Computed values

Q: What does PET-OMat-S (machine-learned potential) give for Ag3Cu3Al2 (R-3m)?
A: The cell volume per atom is 14.9 Å³ per atom.

Q: What does PBEsol give for InFe2GaO6 (P-3m1) (spins ferromagnetic)?
A: The net spin moment is 0.52 Bohr magnetons per atom.

Q: What does MACE-MPA-0 (machine-learned potential) give for Sc3In2N5 (C2/m) (+1% uniaxial strain along [001])?
A: The total energy per atom referenced to zero strain is 1.063 meV per atom and the σ_uniaxial (tensile > 0) is 2.833 GPa.

Task: estimate the SevenNet-0 (machine-learned potential) result for Cu3In2GaSe6 (P-4m2) (-0.5% biaxial strain in the (001) plane).
Answer: total energy per atom referenced to zero strain 0.210 meV per atom and average in-plane stress (tensile positive) -0.273 GPa

Task: estimate the r²SCAN+SOC result for B4Si (R-3m).
Answer: cell volume per atom 9.3 Å³ per atom

Task: estimate the PET-OMat-S (machine-learned potential) result for LaTiO2S (P4/mmm).
Answer: G_Hill 45.72 GPa, polycrystalline Young's modulus (Hill) 123.2 GPa, elastic tensor component C11 265.8 GPa, elastic tensor component C12 150.2 GPa, elastic tensor component C13 51.25 GPa and elastic tensor component C33 213.1 GPa

Task: estimate the HSE06 result for NaLiCu2Se2 (P4mm).
Answer: computed band gap 1.53 eV

Experiment gives La2O3 (C-form, Ia-3) an optical gap of 5.6 eV (film, onset of strong absorption, UV absorption edge).
Q: What does PBEsol give for hexagonal La2O3 (P-3m1)?
A: The computed minimum direct band gap is 3.877 eV.

Task: estimate the WC result for TiSiO4 (F-43m).
Answer: computed band gap 4.10 eV

Experimentally, unstrained BN (cubic, F-43m) has a band gap of 6.0 eV (uncertainty 0.5 eV, X-ray emission spectra).
Q: What does HSEsol give for c-BN (-2.4% (001) biaxial strain, out-of-plane dimension fixed)?
A: The computed band gap is 5.51 eV.

Task: estimate the PBE result for GaAlN2 (Cm) (+2% isotropic strain within the (001) plane).
Answer: conduction-band effective mass 0.22 m_0

Task: estimate the rev-vdW-DF2 result for HfSnS2Se2 (P3m1).
Answer: lattice constant a 3.714 Å, unit-cell parameter c 12.12 Å, density 5.953 g/cm³, average distance from each atom to its closest neighbor 2.635 Å, minimum first-shell distance around Se 2.667 Å and d_max from Se to its first coordination shell 2.671 Å

Task: estimate the WC result for CrCoB2 (Amm2).
Answer: density of electronic states g(E) within roughly 0.2 eV on either side of the Fermi level 0.817 states/eV per atom and average band velocity magnitude at EF 2.112 10⁵ m/s

Q: What does PW91 give for Ta3Si3C5 (Cm) (+2% isotropic strain within the (001) plane)?
A: The density of electronic states g(E) within roughly 0.4 eV on either side of the Fermi level is 0.213 states/eV per atom.

Task: estimate the PBEsol result for Ni2Pt3PdSi3 (Amm2).
Answer: density of electronic states g(E) within roughly 0.2 eV on either side of the Fermi level 0.228 states/eV per atom

Q: What does PBEsol give for CTiO4 (F-43m)?
A: The density is 2.103 g/cm³, the average distance from each atom to its closest neighbor is 1.445 Å, the lattice constant a is 7.314 Å and the avg. NN distance at the C site (4 neighbors) is 1.377 Å.